DFT results

1. Pd3Cu2Au7 (space group Fmmm, No. 69): r²SCAN bandgap calculated with spin–orbit coupling (SOC) 0.00 eV